{"compound": "FeRh4Ir", "space_group": "Pmmm, #47", "method": "r2SCAN", "maximum sphere-projected spin moment [Bohr magnetons]": 3.27}
{"compound": "Tl2SiSe3", "space_group": "P-1, #2", "method": "r2SCAN + spin-orbit coupling", "spin-orbit-induced spin splitting in the valence band [meV]": 0.00, "valence-band linear Rashba/Dresselhaus spin-splitting coefficient [eV Å]": 0.00, "spin-orbit-induced spin splitting in the conduction band [meV]": 0.00, "conduction-band spin-splitting coefficient α [eV Å]": 0.00}